Simulation summary

Ag2InBi2 [P21/m]
functional: r2SCAN+rVV10
imaginary part of the interband dielectric function at 0.5 eV: 107
imaginary part of the interband dielectric function at 0.75 eV: 105
imaginary part of the interband dielectric function at 1 eV: 67
imaginary part of the interband dielectric function at 1.25 eV: 49
imaginary part of the interband dielectric function at 1.5 eV: 40
imaginary part of the interband dielectric function at 2 eV: 24

Sr2Ag4Ga3Ge [P-4m2]
functional: r2SCAN
imaginary part of the interband dielectric function at 3 eV: 4.5
imaginary part of the interband dielectric function at 5 eV: 4.9

Au2Zn3 [Cmcm]
functional: r2SCAN
imaginary part of the interband dielectric function at 3 eV: 12
imaginary part of the interband dielectric function at 5 eV: 4.1

Nb2PtAu [Cmmm]
functional: r2SCAN
imaginary part of the interband dielectric function at 0.5 eV: 59
imaginary part of the interband dielectric function at 0.75 eV: 42
imaginary part of the interband dielectric function at 1 eV: 44
imaginary part of the interband dielectric function at 1.25 eV: 40
imaginary part of the interband dielectric function at 1.5 eV: 33
imaginary part of the interband dielectric function at 2 eV: 22

CaRh4Sb12 [Im-3]
functional: r2SCAN
imaginary part of the interband dielectric function at 3 eV: 23
imaginary part of the interband dielectric function at 5 eV: 8.1

Fe15Pd [Pm-3m]
functional: r2SCAN
imaginary part of the interband dielectric function at 0.5 eV: 25
imaginary part of the interband dielectric function at 0.75 eV: 24
imaginary part of the interband dielectric function at 1 eV: 22
imaginary part of the interband dielectric function at 1.25 eV: 23
imaginary part of the interband dielectric function at 1.5 eV: 21
imaginary part of the interband dielectric function at 2 eV: 18

CaLa3Cu4 [P4/mmm]
functional: r2SCAN
imaginary part of the interband dielectric function at 3 eV: 8.6
imaginary part of the interband dielectric function at 5 eV: 7.7

SrCu2Al [P63/mmc]
functional: r2SCAN
imaginary part of the interband dielectric function at 3 eV: 3.1
imaginary part of the interband dielectric function at 5 eV: 4.2

LaIrAl4 [Cmcm]
functional: r2SCAN
imaginary part of the interband dielectric function at 3 eV: 14
imaginary part of the interband dielectric function at 5 eV: 8.0

Sc3ZnN [Cmmm]
functional: r2SCAN
imaginary part of the interband dielectric function at 0.5 eV: 37
imaginary part of the interband dielectric function at 0.75 eV: 31
imaginary part of the interband dielectric function at 1 eV: 23
imaginary part of the interband dielectric function at 1.25 eV: 19
imaginary part of the interband dielectric function at 1.5 eV: 16
imaginary part of the interband dielectric function at 2 eV: 16

Sc6Si2PSe3 [C2/m]
functional: r2SCAN
imaginary part of the interband dielectric function at 3 eV: 9.6
imaginary part of the interband dielectric function at 5 eV: 8.1

Zr3RhIr2Zn3 [P-62m]
functional: r2SCAN
imaginary part of the interband dielectric function at 3 eV: 18
imaginary part of the interband dielectric function at 5 eV: 12

Pd3Se4 [R-3m]
functional: r2SCAN+rVV10
imaginary part of the interband dielectric function at 0.5 eV: 49
imaginary part of the interband dielectric function at 0.75 eV: 52
imaginary part of the interband dielectric function at 1 eV: 53
imaginary part of the interband dielectric function at 1.25 eV: 55
imaginary part of the interband dielectric function at 1.5 eV: 37
imaginary part of the interband dielectric function at 2 eV: 20

TiV2Sn [P42/mmc]
functional: r2SCAN
imaginary part of the interband dielectric function at 3 eV: 17
imaginary part of the interband dielectric function at 5 eV: 8.4

Pt6Cu5Sn [Cmmm]
functional: r2SCAN
imaginary part of the interband dielectric function at 3 eV: 14
imaginary part of the interband dielectric function at 5 eV: 5.8

ScMoAl [Amm2]
functional: r2SCAN
imaginary part of the interband dielectric function at 3 eV: 14
imaginary part of the interband dielectric function at 5 eV: 7.5